Within r²SCAN, TaNbMoP3 (space group Cm) is found to have an a-axis length of 8.685 Å, a b lattice parameter of 3.296 Å and a unit-cell edge length c of 6.587 Å.
Bismuth substituting for tellurium (next to 6 Li and 3 Na) in NaLiTe (space group P-62m, no. 189) (doped with 16.7% bismuth) was studied in r²SCAN, where its a-axis length equals 7.455 Å, its unit-cell edge length c equals 4.639 Å, its average distance from the impurity site to the 9 nearest atoms equals 3.091 Å and its change in average atomic volume equals 0.901 %.
Hf2TiGeO8 (space group P2/m) was studied in HSE, where its a-axis length equals 4.668 Å, its b lattice parameter equals 3.073 Å and its unit-cell edge length c equals 9.339 Å.
Tellurium substituting for phosphorus in YNiP₂ (space group I-4m2, no. 119) (site fraction 1/18) was studied in r²SCAN, where its a-axis length equals 3.833 Å, its unit-cell edge length c equals 9.210 Å, its average distance from the impurity site to the 3 nearest atoms equals 2.490 Å and its change in average atomic volume equals 2.105 %.
Within r²SCAN, lithium substituting for gallium (8-fold site) in CaRhGa₃ (space group I4mm, no. 107) (site fraction 1/15) is found to have an a-axis length of 4.239 Å, a unit-cell edge length c of 10.60 Å, an average distance from the impurity site to the 8 nearest atoms of 2.776 Å and a change in average atomic volume of 0.000 %.
Carbon substituting for nitrogen (next to 1 In and 5 Sc) in Y₂Sc₃In₂N₇ (space group I4mm, no. 107) (doped with 14.3% carbon) was studied in r²SCAN, where its a-axis length equals 3.344 Å, its unit-cell edge length c equals 32.53 Å, its average distance from the impurity site to the 6 nearest atoms equals 2.328 Å and its change in average atomic volume equals 1.455 %.
Vanadium substituting for rhenium in tetragonal Ba₂CaReO₆ (site fraction 1/4) was studied in GGA-PBEsol, where its a-axis length equals 5.851 Å, its unit-cell edge length c equals 8.323 Å, its average distance from the impurity site to the 6 nearest atoms equals 1.898 Å and its change in average atomic volume equals -0.798 %.
Within r²SCAN, In substituting for Cd in CdZn3S3Se (space group Pma2) (1 in 4) is found to have an a-axis length of 7.957 Å, a b lattice parameter of 7.902 Å, a unit-cell edge length c of 5.599 Å, an average distance from the impurity site to the 4 nearest atoms of 2.587 Å and a change in average atomic volume of 1.425 %.
Fe₄Pt₂Ni (space group I4mm, no. 107) was studied in GGA-PBEsol, where its a-axis length equals 2.799 Å, its unit-cell edge length c equals 21.86 Å, its density equals 13.04 g/cc, its mean NN distance equals 2.460 Å and its mean bond length at the Ni site for 13-fold coordination equals 2.605 Å.
Within r²SCAN, tantalum substituting for hafnium in YAgHfS₄ (space group Imma, no. 74) (doped with 12.5% tantalum) is found to have an a-axis length of 7.518 Å, a b lattice parameter of 7.907 Å, a unit-cell edge length c of 10.98 Å, an average distance from the impurity site to the 6 nearest atoms of 2.507 Å and a change in average atomic volume of -0.536 %.
Sr₂Au₃Al₄Sb (space group P-4m2, no. 115) was studied in GGA-PBEsol, where its a-axis length equals 4.488 Å and its unit-cell edge length c equals 10.77 Å.
BaSn₄Sb₂ (space group R-3m, no. 166) was studied in GGA-PBEsol, where its a-axis length equals 5.176 Å and its unit-cell edge length c equals 27.88 Å.
Within r²SCAN, Ti₃Sn (space group Pm-3m, no. 221) is found to have an a-axis length of 4.158 Å.
Within r²SCAN, Sc₅PtNi₄ (space group P4/mmm, no. 123) is found to have an a-axis length of 3.191 Å and a unit-cell edge length c of 15.76 Å.
Hf₂TaTe₆ (space group C2/m, no. 12) was studied in r2SCAN+D3(BJ), where its a-axis length equals 17.82 Å, its b lattice parameter equals 3.856 Å, its unit-cell edge length c equals 8.287 Å, its density equals 8.026 g/cc, its mean NN distance equals 2.835 Å and its angle between the a and c axes of the conventional cell equals 108.7 deg.
P substituting for Se (site 2 of 4) in InGa3Se4 (space group Pmm2) (1 in 16) was studied in r2SCAN+D3(BJ), where its a-axis length equals 3.827 Å, its b lattice parameter equals 16.08 Å, its unit-cell edge length c equals 6.658 Å, its average distance from the impurity site to the 3 nearest atoms equals 2.376 Å and its change in average atomic volume equals -1.102 %.